Calculations on a neutral N interstitial in TiNb2CN2 (space group I4mm) (30-atom cell, from the pure elements) with PBE yield an E<sub>form</sub> of 3.6 eV.